Calculated properties

gas-phase reaction CH3CH2OH + cyclo[OSiH2OSiH2OSiH2OSiH2] → CH3CH2OSiH2OSiH2OSiH2OSiH2OH, second reactant: a molecular model of a siloxane ring of four Si; surface modeled: silica
functional: ωB97X-D3(BJ)
Hirshfeld charge on the Si at the reaction site in the product: 0.48 e

isolated slab of 8 cation layers cleaved from bulk Fm-3m fluorite CeO$_{2}$ parallel to (110), adsorbate density 2 HF/42 Å² on each face
functional: r²SCAN+rVV10
remark: not checked against measurements; sensitive to the arrangement of H
mean bond length of H2O bound to 1 cation (at the face with the lower vacuum level): 2.53 Å
mean Bader charge of H2O bound to 1 cation (at the face with the lower vacuum level): 0.03 e

Si(111), with one H on each top Si atom, etch step (*Si)2Si(OH)2 + H2O(g) + NH3(g) → (*Si)Si(OH)3 + *SiH + NH3(g) (H2O breaking the Si-Si back bond, with NH3 as the proton's relay; once the site has reacted with 1 H2O), 1.15 nm² cell
functional: HSE06-D3(BJ)//r²SCAN+rVV10
remark: r2SCAN+rVV10 missed its lab check on barriers; a higher saddle may lie on the way
activation barrier (from the adsorbed state): 1.24 eV
transition-state energy (relative to the separated reactants): 0.26 eV
reverse barrier (from the adsorbed products): 1.47 eV

adsorbed HBr + adsorbed O → adsorbed OH + adsorbed Br over Mo(321)
functional: RPBE//rev-vdW-DF2
remark: the top lies below the separated reactants or products
activation barrier from the separately adsorbed reactants: -0.12 eV

free pair of neutral oxygen and cesium atoms, lowest-energy state found, zero impact parameter, as a function of c.m. collision energy
functional: scalar-relativistic Hartree-Fock
remark: not checked against measurements
distance of closest approach (at 1000 eV): 0.4781 Å
distance of closest approach (at 3000 eV): 0.3112 Å

the gas-phase dissociative ionization e⁻ + MoCl2(NCMe)2 → MoCl2(NCMe)⁺ (rearranged) + MeCN + 2 e⁻, NCMe: acetonitrile
functional: B2GP-PLYP-D3(BJ)//ωB97X-D3(BJ)
remark: not checked against measurements
thermochemical threshold energy at 0 K: 8.17 eV

C36 NbZn2 [P63/mmc], r2SCAN structure
functional: PBEsol + Boltzmann transport with a constant mean free path
remark: the same calculation in r2SCAN missed its lab check; the mean Hall coefficient's sign depends on the scattering that is assumed
ordinary weak-field Hall coefficient at 295 K (negative if electron-like) (field along a): 10.3 ×10⁻¹⁰ m³/C
ordinary weak-field Hall coefficient at 295 K (negative if electron-like) (field along c): 5.87 ×10⁻¹⁰ m³/C
ordinary weak-field Hall coefficient at 295 K (negative if electron-like) (averaged over directions): 8.86 ×10⁻¹⁰ m³/C

amorphous-phase InGaZnO$_{4}$, O atom (neighbours Ga at 1.87 Å (which has 4 O), In at 2.16 Å (5 O), In at 2.21 Å (5 O), In at 2.36 Å (5 O); 2.32 Å from the defect) at interstitial H (charge -1; as H on metal; nearest metals In at 2.1 Å, In at 2.1 Å, Zn at 2.7 Å, Ga at 2.7 Å and In at 2.7 Å)
functional: r2SCAN meta-GGA
remark: not checked against measurements; a learned potential made the glass; usually not the lowest form at this charge; without the cell's charged background, about 0.2 eV higher per unit of positive charge; with the core hole its sign may differ
initial-state O 1s binding-energy shift (relative to its element's mean in the defect-free film): 0.05 eV
initial-state O 1s binding-energy shift (relative to the same atom without the defect): -0.63 eV

intermetallic PtAl [P2$_{1}$3], free-standing (100) slab, 0.98 nm thick,, film of 8 atomic layers, two mixed Al/Pt surfaces cut 0.92 Å above the underlying Al/Pt layer, current along the more poorly conducting in-plane <100> direction at 300 K, site-projected using atomic spheres
functional: r2SCAN meta-GGA
share of the ballistic conductance (layer 1 from the top, Al/Pt): 14.9 %
share of the ballistic conductance (layer 2 from the top, Al/Pt): 14.6 %
share of the ballistic conductance (layer 3 from the top, Al/Pt): 9.5 %
share of the ballistic conductance (layer 4 from the top, Al/Pt): 11.1 %
share of the ballistic conductance (layer 5 from the top, Al/Pt): 10.3 %
share of the ballistic conductance (layer 6 from the top, Al/Pt): 10.3 %

amorphous SiO2 with 4.1 F per nm², etch step (*O)2SiF2 + Cl(g) → (*O)SiClF2 + *O• (Cl• breaking the Si-O back bond, from the Si side; once the site has reacted with 1 HF), at a site where one Si atom starts bonded to F at 1.56, F at 1.57, O at 1.60, O at 1.60 Å, 1.45 nm² cell
functional: transition-state theory on rev-vdW-DF2//r²SCAN+rVV10
remark: r2SCAN+rVV10 missed its lab check on barriers; one patch of a glass that a learned potential made; one site of one small amorphous model; semilocal DFT tends to lower or remove radicals' barriers; the surface is metastable, as it has a lower form
log10 of the rate constant of crossing the barrier in s⁻¹ (from the adsorbed state, 25 °C): -6.4
log10 of the rate constant of crossing the barrier in s⁻¹ (from the adsorbed state, 250 °C): 1.5
log10 of the rate constant of crossing the barrier in s⁻¹ (from the adsorbed state, 600 °C): 5.7

tetragonal HfO$_{2}$:Gd,Nb (P42/nmc, 12.5% Gd and 12.5% Nb relative to all cations), σ = 0, single SQS configuration, Hf$_{24}$Gd$_{4}$Nb$_{4}$O$_{64}$
functional: DFT (PBEsol)
remark: the same calculation in r2SCAN+rVV10 missed its lab check; the tetragonal cell is distorted, and is tetragonal only on average
mean static permittivity (at fixed strain): 40.7
lowest principal static permittivity (at fixed strain): 24.0
middle principal static permittivity (at fixed strain): 43.4
highest principal static permittivity (at fixed strain): 54.6

amorphous Ta$_{2}$O$_{5}$ surface with an OH density of 4.7 nm⁻², reaction O-H* + HfI4 → O-HfI3* + HI, at a gas pressure of 10 Pa, in a 1.27 nm² simulation cell
functional: transition-state theory on HSE06-D3(BJ)//r²SCAN+rVV10
remark: not checked against measurements; one patch of a glass that a learned potential made; the slab has a lower form
Arrhenius activation energy of desorption of the gaseous product (250 °C): 0.59 eV
log10 of the rate constant of desorption of the gaseous product in s⁻¹ (250 °C): 9.4

gas-phase reaction CuCp(SMe2) → CuCp + Me2S
functional: PBE0-D3(BJ)
remark: this method missed its lab check
bond dissociation enthalpy at 298 K: 164.2 kJ/mol
reaction entropy at 298 K and 1 bar: 141 J/(mol K)

Hf$_{0.5}$Zr$_{0.5}$O$_{2}$ (polar orthorhombic Pca2₁) doped with Sc on 6.25% of the cation sublattice and charge-balanced by vacancies on 1.56% of O sites, 0% biaxially strained (111) film, disorder represented by a single Hf$_{15}$Zr$_{15}$Sc$_{2}$O$_{63}$ SQS, concerted polarization flip along the tetragonal pathway
functional: DFT-LDA
remark: not checked against measurements
switching barrier: 42.8 meV per formula unit
energy of the reversed state relative to the start, with the dopants left in place: 5.6 meV per formula unit
spontaneous polarization (half the charge switched along c): 52.6 μC/cm²

Sc-doped wurtzite GaN with Sc on 12.5% of cation sites, zero stress, one Ga$_{42}$Sc$_{6}$N$_{48}$ SQS supercell, best unconstrained minimum-energy path found for switching 48 f.u.
functional: r²SCAN+rVV10
volume per cation site (at the transition state): 23.88 Å³
c/a ratio (at the transition state): 1.634
calculated band gap (at the transition state): 2.38 eV

clean TiN(100), reaction Ru(dmbd)(CO)3 → Ru(dmbd)(CO)2* + CO* (Ru(dmbd)(CO)3 = tricarbonyl(2,3-dimethylbutadiene)ruthenium) at a full inhibitor layer of ethanol (bound by EtOH → C2H5O* + ½ H2; 6.7 per nm²), at a gas pressure of 10 Pa, in a 1.78 nm² simulation cell
functional: transition-state theory on r²SCAN+rVV10
remark: not checked against measurements; an unconfirmed saddle; the product can fall back, so it assumes a further step that takes 1 s; with estimated vibrations
log10 of the net rate per site in s⁻¹, ignoring competing reactions (150 °C): -26.8
log10 of the net rate per site in s⁻¹, ignoring competing reactions (250 °C): -24.8
log10 of the net rate per site in s⁻¹, ignoring competing reactions (350 °C): -23.4

monoclinic HfO$_{2}$(001) slab confined between the (001) faces of two Ti$_{3}$AlC electrodes, Hf atom (bonded to 5 O at 1.98 to 2.25 Å; 2.7 Å into the monoclinic HfO2(001) from the electrode's outer plane) in a stack
functional: r²SCAN ΔSCF
remark: atoms' shifts narrowly missed their lab check; one small model of the interface; the stack's own moments are left out; a final state screened by an electron from the metal, up to 1 eV under the poorly screened one; the oxide's binding energies are probably too high
difference of the Hf 4f binding energy from that of gaseous HfF4 (the solid's counted from the Fermi level, and the gas's from the vacuum level): -9.16 eV

the reaction CH3C(CH)NCHCHNC(CH2)CH3* → CH3C(CH)NCHCHNC(CH)CH3* + H* on Al/Ni-terminated NiAl(110)
functional: harmonic transition-state theory on RPBE//rev-vdW-DF2
log10 of the forward rate constant in s⁻¹ (200 °C): 11.4
log10 of the forward rate constant in s⁻¹ (300 °C): 11.7
log10 of the forward rate constant in s⁻¹ (400 °C): 11.9
log10 of the backward rate constant in s⁻¹ (300 °C, per site at unit coverages): 8.4

4H-silicon carbide, interstitial Ta (Ta$_\text{i}$), 4H polytype, charge state +3
functional: r2SCAN meta-GGA
remark: such values missed their lab check
initial-state C 1s binding-energy shift from the perfect crystal (one atom 1.9 Å from the defect's centre): 2.07 eV
initial-state C 1s binding-energy shift from the perfect crystal (mean over 2 atoms 2.2 Å from the defect's centre): 2.30 eV
initial-state C 1s binding-energy shift from the perfect crystal (mean over 2 atoms 2.3 Å from the defect's centre): 2.21 eV
initial-state C 1s binding-energy shift from the perfect crystal (one atom 2.6 Å from the defect's centre): 1.86 eV
initial-state C 1s binding-energy shift from the perfect crystal (one atom 3.6 Å from the defect's centre): 1.19 eV

aqueous species Ge(GeH$_{3}$)$_{3}$–OGeH$_{3}$, pre-attack state, target bond denoted by the dash
functional: B3LYP-D4/C-PCM
Ge-O distance (bond to the leaving group): 1.835 Å

gas-phase dissociative electron attachment e⁻ + Mo(NtBu)F2 → MoF2⁻ + NtBu
functional: r²SCAN-D4//ωB97X-D3(BJ)
remark: not checked against measurements; a ground state's spin is unsure
thermochemical threshold energy at 0 K: 3.51 eV

a-Si$_{3}$N$_{4}$ surface at coverages of 4.3 nm⁻² for NH$_{2}$ and 4.3 nm⁻² for NH, etch step (*N)2(*NH)Si(NH2) + HF(g) + HF(g) → (*N)(*NH)SiF(NH2) + *NH + HF(g) (HF breaking the Si-N back bond (to *N), with a second HF as the proton's relay), Si center with Si-N distances of 1.71, 1.71, 1.81 and 1.85 Å before reaction, 1.81 Å bond cleaved, 1.16 nm² simulation cell
functional: r²SCAN+rVV10
remark: this method missed its lab check on barriers; a higher saddle may lie on the way; a lower adsorbed state, with the proton already passed, may exist; a proton is already shared or passed in the adsorbed state; its edge-sharing tetrahedra may be unusually reactive; one patch of a glass that a learned potential made; one site of one small amorphous model; the surface is metastable, as it has a lower form
activation barrier (from the adsorbed state): 1.44 eV

Si(OH)$_{3}$-NHSiH$_{3}$ + H$_{3}$PO$_{4}$ reaction in water (Si–N bond breaking, silicon nitride cluster model), microsolvated by 3 extra waters, 1 mol/L etchant, associative route
functional: ωB97M-V/SMD//B3LYP-D4
remark: this method missed its lab check; the change with temperature is unreliable; ωB97M-V's Si-N barriers are far below those from measured etch rates
Gibbs energy barrier at 80 °C (largest rise from the reactants or any minimum reached first): 55.2 kJ/mol
log10 of the Eyring rate per bond in s⁻¹ (80 °C, 1 mol/L of etchant): 4.7
Gibbs energy barrier at 160 °C (largest rise from the reactants or any minimum reached first): 73.6 kJ/mol
log10 of the Eyring rate per bond in s⁻¹ (160 °C, 1 mol/L of etchant): 4.1

H-terminated Si(001)-(2×1) under −3.0% biaxial strain, neutral Sn atom on Si's site, A$_{cell}$ = 2.22 nm²
functional: r²SCAN+rVV10
change in the cell's outward dipole (with Sn in the top atomic layer, from the slab with Sn in the ninth atomic layer): 0.01 e Å
change in the cell's outward dipole (with Sn in the second atomic layer, from the slab with Sn in the ninth atomic layer): 0.01 e Å
change in the cell's outward dipole (with Sn in the third atomic layer (between the dimer rows), from the slab with Sn in the ninth atomic layer): 0.01 e Å
change in the cell's outward dipole (with Sn in the third atomic layer (under a dimer row), from the slab with Sn in the ninth atomic layer): -0.02 e Å
change in the cell's outward dipole (with Sn in the fourth atomic layer (between the dimer rows), from the slab with Sn in the ninth atomic layer): 0.00 e Å
change in the cell's outward dipole (with Sn in the fourth atomic layer (under a dimer row), from the slab with Sn in the ninth atomic layer): -0.02 e Å